DFT results

According to rev-vdW-DF2, AgH4WNS4 (I-4) has a median energy of the optical transitions of 4.454 eV.

According to HSE06, triclinic Ag2BeSeSiTe3 (#1) has a median energy of the optical transitions of 5.244 eV and an energy of mixing from BeAg2SiTe4 and BeAg2SiSe4 in the I-4 structure of 9.800 meV/atom.